## Ti$_{2}$Nb$_{3}$CN$_{4}$ in #187, neutral point defect $\mathrm{V_{N}}$ (next to 3 Nb and 3 Ti), 40 atoms per supercell, pure elements as reference
r2SCAN meta-GGA results
formation energy E$_{f}$: 3.62 eV

## ScMnSi in #129
HSE06 hybrid DFT results
remark: doubtful: it includes the strain energy of another functional's geometry
ΔH$_{f}$: -0.42 eV/atom

## ordered AgSe$_{0.5}$S$_{1.5}$ in #9
TPSS results
remark: doubtful: it includes the strain energy of another functional's geometry
ΔH$_{f}$: 0.11 eV/atom

## ordered In$_{0.8}$Al$_{0.1}$Ga$_{0.1}$As in #8
r2SCAN meta-GGA results
volume: 27.3 Å3/atom

## double perovskite LiLa$_{2}$NbO$_{6}$, (010) face, 5.8-Å-thick slab
HSE06 hybrid DFT results
average nearest-neighbor distance: 1.986 angstrom
film thickness t from the outermost nuclear positions: 5.138 angstrom
separation of the closest pair of atoms: 1.859 angstrom

## Hf5Ru4Co in P4/mmm, (101) surface, 9.4 Å film
HISS results
remark: doubtful: the k-mesh, or the interpolation on it, may be too coarse
WF: 3.48 eV

## YbAgBi in #186
HSE06 hybrid DFT results
remark: doubtful: it includes the strain energy of another functional's geometry
ΔH$_{f}$: -0.63 eV/atom

## ordered Hf$_{0.5}$Zr$_{0.5}$N in #187, neutral point defect $\mathrm{V_{Hf}}$, 48-atom supercell
HSE06 hybrid DFT results
average DOS within approximately ±0.4 eV of the Fermi level: 0.207 states/eV per atom

## titanium disulfide (TiS$_{2}$) in #141, point defect $\mathrm{Bi_{Ti}}$, 1 out of 8
r2SCAN meta-GGA results
calculated E$_{gap}$ (HOMO-LUMO): 0.000 eV

## Ge5Si5C2 in P1, neutral Li interstitial, 48-atom cell, from the pure elements
PET-OMAD-S (machine-learned potential) results
formation energy E$_{f}$: -0.34 eV

## ordered MoS$_{0.5}$Te$_{1.5}$, ultrathin sheet
HSE12 results
calculated maximum gap around the Fermi energy: 1.697 eV
calculated E$_{gap}$ (HOMO-LUMO): 1.697 eV

## AgAu$_{3}$Hg$_{4}$S$_{4}$ in #2
DFT (PBEsol) results
shear sound speed (polycrystalline): 0.746 km s⁻¹
Debye temperature from elastic constants: 87.98 K

## CaGdLi$_{2}$Pb$_{2}$ in #12
HSE06 hybrid DFT results
calculated E$_{gap}$: 0.00 eV

## Au$_{3}$In$_{4}$Sb$_{2}$ in #71, (010) face, 4.7-Å-thick slab
r2SCAN+SOC results
remark: doubtful: it includes the strain energy of another functional's geometry
E$_{surf}$: 0.47 J/m^2

## Zr$_{10}$Si$_{7}$ in #162, neutral point defect $\mathrm{V_{Zr}}$ (site 1 of 3), 34-atom supercell, Si-rich conditions
r2SCAN meta-GGA results
formation energy E$_{f}$: 1.79 eV

## Rh$_{2}$CuAl$_{8}$ in #12, (010) face, 6.8-Å-thick slab
HISS results
average DOS within approximately ±0.2 eV of the Fermi level: 0.326 states/eV per atom